VZnAgO4 (space group I-4, #82), +0.8% biaxial strain in the (100) plane; HISS; volume: 15.6 Å^3/atom
Ti2YN3 (space group I4/mmm, #139), at 4.5 GPa; r2SCAN meta-GGA; change in cell volume: -1.954 %
BeCsBrCl2 (space group Cc, #9), +2.4% uniaxial strain along [100]; r2SCAN+D3(BJ) (remark: without LO-TO splitting); top zone-centre optical mode: 597 1/cm
LiBa2AgAs2 (space group P-6m2); r2SCAN meta-GGA (remark: doubtful); electron effective mass: 0.09 m_e
ZnCuTiMg (space group F-43m, #216), at 15 GPa; WC; density of states within about 0.2 eV of the Fermi energy: 0.488 states/eV per atom; ⟨vF⟩: 4.377 10⁵ m/s
SnMgAs2 (space group Pna21, #33); DFT-LDA; calculated bandgap: 0.59 eV
tungsten trioxide (space group P-421m, #113), +1.5% biaxial strain in the (001) plane, other dimensions held; B3LYP; calculated lowest direct band-gap energy E_dir: 3.213 eV [lab value: unstrained WO3 (P21/c): smallest direct gap 3.5 eV (direct optical gap, photoelectrochemical)]
InGaB2N4 (space group Amm2), +1.2% uniaxial strain along [010]; r2SCAN meta-GGA; calculated lowest direct band-gap energy E_dir: 2.192 eV
praseodymium aluminate (space group R-3c, #167); rMS-RPBEl (remark: doubtful: the cell isn't fully relaxed); net magnetization: 0.40 μ_B/atom
Sn6AuNi5 (space group R-3, #148); r2SCAN meta-GGA; ρ_calc: 9.304 g cm⁻³; average nearest-neighbor distance: 2.553 angstrom; cell parameter a: 6.965 angstrom; lattice parameter c: 15.33 angstrom; mean Au–neighbor distance (8 nearest neighbors): 2.732 angstrom; mean Ni–neighbor distance (8 nearest neighbors): 2.607 angstrom
InCo2Mn (space group Fm-3m, #225); PET-OMat-S (machine-learned potential); shear modulus (VRH average): 61.29 GPa; polycrystalline Young's modulus (Hill): 160.8 GPa; elastic stiffness constant C11: 186.6 GPa; elastic stiffness constant C12: 119.9 GPa; elastic stiffness constant C44: 92.12 GPa; Voigt-Reuss-Hill Poisson ratio ν_VRH: 0.311
Ru3WTa4 (space group P4/mmm, #123); r2SCAN meta-GGA; density of states within about 0.2 eV of the Fermi energy: 0.868 states/eV per atom
In2SiGeS6 (space group Cm, #8); SG4 (remark: doubtful: it includes the strain energy of another functional's geometry); formation energy: -0.41 eV per atom
In2YbSb2 (space group P-3m1, #164); rVV10 (remark: doubtful: it relaxed to a cell whose proportions differ from the given one's by over 8%); density of states within about 0.2 eV of the Fermi energy: 0.595 states/eV per atom
AuBO2 (space group I-42d, #122); GGA-PBEsol; volume: 9.4 Å^3/atom
ZnK4Sb2 (space group R-3m, #166), +1% biaxial strain in the (10-10) plane; PET-OMAD-S+D3(BJ) (machine-learned potential); minimum optical phonon frequency ω_min at the Γ point (imaginary modes negative): 23.36 1/cm